Simulation summary

* (0 0 1)-oriented rock-salt scandium mononitride surface (Fm-3m), d_slab = 6.8 Å: WC surface energy γ 1.36 J m-2
* (1 1 0)-oriented cubic double perovskite BYNO surface, d_slab = 12.0 Å: DFT (r2SCAN) surface energy γ 1.40 J m-2
* PtNiGeSi (P21/m), (010) surface, 3.5 Å film: DFT-PBE (remark: doubtful: it includes the strain energy of another functional's geometry) surface energy γ 1.16 J m-2
* (0 1 0)-oriented ordered Hf0.5Ti0.5Si surface (P2_1/m), d_slab = 5.5 Å: MACE-MPA-0 (machine-learned potential) surface energy γ 1.83 J m-2
* (11-20)-oriented As2Ga5PSb2 surface (R3m), d_slab = 8.2 Å: DFT (r2SCAN) surface energy γ 0.56 J m-2
* (0 1 0)-oriented Li2NbO6Sb surface (Amm2), d_slab = 6.6 Å: PW91 (remark: doubtful: it includes the strain energy of another functional's geometry) surface energy γ 0.08 J m-2
* (11-20)-oriented GeSeSn2Te2 surface (P3m1), d_slab = 8.5 Å: DFT-PBEsol surface energy γ 0.32 J m-2
* tiemannite (mercuric selenide), (1 1 0) facet, d_slab = 17.4 Å: DFT (LDA) (remark: doubtful: it includes the strain energy of another functional's geometry) surface energy γ 0.33 J m-2